Calculated properties

- BiO₃Sc (P2₁/c), (001) face, 3.8 Å thick film: DFT (PBEsol) surface energy 0.47 J m⁻²
- δ′-Ti2N (I41/amd): r²SCAN+D3(BJ)-ATM electronic DOS in a window of about ±0.4 eV centered on the Fermi energy 0.450 states/eV per atom